{"formula": "Pd3AgAu2", "sg": "Cmmm, No. 65", "xc": "DFT-r2SCAN", "ρλ along the worst axis [×10⁻¹⁶ Ω m²]": 13.7}